PBEsol ΔSCF on r2SCAN+rVV10 geometries gives a surface Al atom (bonded to 3 O, and to N of the adsorbate; 0.3 Å above the adsorbate-free surface's top heavy atom) beside intact adsorbed pyridine on pristine α-Al₂O₃(0001) (0.73 nm⁻² coverage) (remark: its calibration, in a metal, may not carry over) an Al 2p3/2 core-electron binding energy (CEBE) from the adsorbate-free substrate's vacuum level on a scale anchored to one measured line of 78.08 eV.